Simulation summary

Crystal, Space group, Case, Functional, Remark, Dilatation ΔV/V [%]
Zr9Pd11, I4/m, pressurized to 16 GPa, r2SCAN, -, -8.613
MgPb4SSe4, I4/m, pressurized to 6 GPa, HSE06, -, -9.013
Ga3B4N4P3, R3m, pressurized to 3 GPa, r2SCAN+rVV10, -, -2.658
BaCoGa6, P4/mmm, pressurized to 5 GPa, r2SCAN, -, -5.758
CO2, P42/mnm, at 2 GPa, HSE06+D3, doubtful: two programs disagree under rVV10, -15.17
BNH2, P43212, at 0.5 GPa, r2SCAN+D3(BJ), -, -4.459
HfSnTe4, P-3m1, at 4 GPa, r2SCAN+D3(BJ), -, -10.73
Ta2FeSi2, P4/mbm, pressurized to 6 GPa, r2SCAN, -, -2.443
HfMn3Ga8, P3m1, at 1.5 GPa, r2SCAN, -, -1.754
CdI2-type SiS2, -, pressurized to 8 GPa, HSE06+D3, -, -14.55
BaCaRu2O6, Pmn21, pressurized to 7.5 GPa, r2SCAN, -, -3.631
Co2AgCuAl6, P3m1, pressurized to 6 GPa, r2SCAN, -, -4.204
Pd9Ni2Au, P4/mmm, pressurized to 3 GPa, PBEsol, -, -1.422
YAB (YAl3B4O12), R32, pressurized to 4 GPa, HSE06, -, -1.952
rosiaite-type PbSb2O6, -, pressurized to 2.5 GPa, r2SCAN, -, -2.466
ThCr2Ge2, I4/mmm, pressurized to 7.5 GPa, PBEsol, -, -5.298
MgHg2Be2Te5, R3m, pressurized to 3 GPa, r2SCAN, -, -5.791
Sn3SeTe2, I4/mmm, at 1 GPa, r2SCAN, -, -2.037
Mo2Ru3, P3m1, pressurized to 8 GPa, r2SCAN, -, -2.501
rosiaite-type NiSb2O6, -, pressurized to 3 GPa, r2SCAN, -, -2.010
Mn2Fe3Al4, P-3m1, at 8 GPa, PBEsol, -, -4.269
TiPt2S2Se4, P3m1, pressurized to 1 GPa, r2SCAN+D3(BJ), -, -2.847
Hf4NbN4, I4/m, pressurized to 20 GPa, r2SCAN, -, -6.466
WSnS2Se2, R3m, at 4.5 GPa, r2SCAN+D3(BJ), -, -8.367
In7GaSb5As3, P3m1, at 8 GPa, r2SCAN, -, -11.85
CuSnSb2, I-42d, pressurized to 3 GPa, r2SCAN, -, -4.839
tetragonal SrCuO2, -, pressurized to 4 GPa, r2SCAN, -, -3.120
InB2N3, P63/m, pressurized to 3 GPa, r2SCAN+rVV10, -, -5.420
CaC2, I4/mmm, pressurized to 6 GPa, PBEsol, -, -8.145
Pd3Pt2Ni3, R3m, pressurized to 12 GPa, PBEsol, -, -4.590
Au5Zn4Ge, P4/mmm, pressurized to 16 GPa, PBEsol, -, -8.931
Na2SnBrI3, I4mm, pressurized to 6 GPa, HSE06, -, -23.29